Calculated properties

GaP (F-43m) at a substitutional Ge doping level of 7.7×10²⁰ cm⁻³ (P-site dopant fraction x = 3.12%), periodic array of neutral dopants, at the undoped r2SCAN lattice, no spin-orbit coupling by HSE06 on r2SCAN geometries (remark: this method missed its lab check) -> rigid-band m*_opt of the dopant-free host at matched hole concentration 0.451 m_0, unscreened plasma frequency ħω_p (rigid-band model of the undoped host, same hole density) 1.54 eV
loss of one N atom from adsorbed N2O to the Mo(110) surface, leaving NO* and N*, at a CH2CHCH2 precoverage of 2.7 per nm², 1.12 nm² cell by harmonic transition-state theory on RPBE//rev-vdW-DF2 -> log10 of the site-normalized backward rate constant in s⁻¹ at unit coverages, 300 °C -7.0, log₁₀ of the reaction probability per gas-surface collision at 300 °C, without blocking by the layer 0.0